amorphous TeO2, reaction Te-O + HF → Te-F + H-O of one molecule with one Te-O bond, at the bond with the lowest transition state found by rev-vdW-DF2 on r2SCAN+rVV10 geometries (remark: barely checked against measurements; a learned potential made the glass; probably about 0.2 eV too low, to judge by coupled cluster on molecules; the molecule may have easier ways to react) -> activation barrier (from the molecule's lowest state beside the bond) 0.44 eV
N2H4 on Mo(321) at an initial Cp coverage of 2.4 nm⁻², A = 1.67 nm² by RPBE//rev-vdW-DF2 (remark: the same calculation in rev-vdW-DF2 missed its lab check on clean surfaces; the layer has a lower arrangement that the search missed; the clean surface's cell may differ in width) -> change in adsorption energy from the clean surface (positive if weaker) 0.63 eV